crystal & symmetry & theory & ΔE$_f$ [eV per atom] & observed \\
\hline
KLiCdTe$_2$ & No. 156 & r²SCAN+rVV10 & -0.99 & - \\
K$_2$BaCu$_3$As$_3$ & No. 167 & r²SCAN+rVV10 & -0.53 & - \\
vanadium(V) oxide (V$_2$O$_5$) & No. 44 & r2SCAN & -2.47 & V2O5 (orthorhombic, Pmmn): formation enthalpy = -1551 kJ/mol (298 K) \\
BaNiPbSn$_3$ & No. 63 & PBE & -0.35 & - \\